{"formula": "monoclinic IrCl6F2", "sg": "P2_1/c", "xc": "r²SCAN+rVV10", "average electron effective mass [m_e]": 6.70}
{"formula": "NaTlF2", "sg": "P4/nmm", "xc": "r²SCAN+rVV10 shifted to the HSE06 gap", "long-wavelength limit of the optical refractive index n∞": 1.89, "ε∞": 3.57, "n at 589 nm": 1.97, "long-wavelength birefringence": 0.071, "Δn(589 nm)": 0.092, "Abbe number": 15}
{"formula": "tetragonal BaGdB12", "sg": "P4/mmm", "xc": "r2SCAN meta-GGA", "number of 2p electrons per boron atom in filled states": 2.5, "EF-referenced center of mass of the occupied B 2p partial DOS [eV]": -5.42}
{"formula": "tetragonal YPdPtSi2", "sg": "P4/nmm", "xc": "r2SCAN meta-GGA", "formation energy per atom [eV/atom]": -1.09}
{"formula": "cubic Ir3Ge7", "sg": "Im-3m", "xc": "r2SCAN meta-GGA", "reflectivity for light of wavelength 450 nm [%]": 52, "reflectivity for light of wavelength 550 nm [%]": 48, "reflectivity for light of wavelength 633 nm [%]": 48, "reflectivity for light of wavelength 650 nm [%]": 49}
{"formula": "Ba2CuTe2F2", "sg": "P-4m2", "xc": "r²SCAN+rVV10", "number of 5p electrons per tellurium atom in filled states": 4.9, "EF-referenced center of mass of the occupied Te 5p partial DOS [eV]": -1.92, "number of 2p electrons per fluorine atom in filled states": 5.7, "EF-referenced center of mass of the occupied F 2p partial DOS [eV]": -5.10}
{"formula": "tetragonal Ca2NiPt4Si3", "sg": "P-4m2", "xc": "r2SCAN meta-GGA", "maximum ρλ over the transport axes [×10⁻¹⁶ Ω m²]": 22.1, "current spin polarization [%]": 14}
{"formula": "Y5Tl4In", "sg": "P4/mmm", "xc": "r2SCAN meta-GGA", "calculated energy gap [eV]": 0.00}
{"formula": "monoclinic indium monotelluride", "sg": "C2/m", "xc": "r²SCAN+rVV10", "46 component of the elastic stiffness tensor in Voigt notation [GPa]": -11.9}
{"formula": "Hf3Zr2Rh3", "sg": "Immm", "xc": "r2SCAN meta-GGA", "average volume of hafnium atoms by Bader partitioning [Å³]": 14.8, "average volume of zirconium atoms by Bader partitioning [Å³]": 17.3, "average volume of rhodium atoms by Bader partitioning [Å³]": 22.6}
{"formula": "C8H12FNO4S", "sg": "P-1", "xc": "r²SCAN with spin–orbit coupling", "spin splitting of the valence band [meV]": 0.00, "valence-band spin-splitting coefficient α [eV Å]": 0.00, "magnitude of the conduction-band spin splitting [meV]": 0.00, "conduction band spin splitting parameter αc [eV Å]": 0.00}
{"formula": "orthorhombic CaRh2B2", "sg": "Fddd", "xc": "r2SCAN meta-GGA", "elastic shear modulus [GPa]": 57.4, "Young's modulus [GPa]": 154, "Poisson's coefficient ν": 0.34, "crystallographic density Dx [g/cm^3]": 6.19, "bulk modulus [GPa]": 162, "universal anisotropic index": 1.2}
{"formula": "hexagonal VNiP", "sg": "P-62m", "xc": "r2SCAN meta-GGA", "volume [A^3/atom]": 11.7}
{"formula": "MnPdTeO6", "sg": "P-31c", "xc": "r²SCAN+U shifted to the HSE06 gap", "refractive index at 589 nm (E ⊥ c)": 2.89, "n (E ∥ c, λ = 589 nm)": 2.58}
{"formula": "Tl2PdCl6", "sg": "Fm-3m", "xc": "r²SCAN+rVV10", "average electron effective mass [m_e]": 0.64}
{"formula": "tetragonal MoNi9Ge2", "sg": "P4/mmm", "xc": "r2SCAN meta-GGA", "molybdenum electric field gradient (Vzz) [×10²¹ V/m²]": 5.65, "Mo quadrupolar asymmetry parameter ηQ": 0.00, "magnitude of the Mo quadrupole coupling constant [MHz]": 3.01, "highest nuclear quadrupole resonance frequency of molybdenum [MHz]": 0.902, "germanium electric field gradient (Vzz) [×10²¹ V/m²]": 0.85, "Ge quadrupolar asymmetry parameter ηQ": 0.00}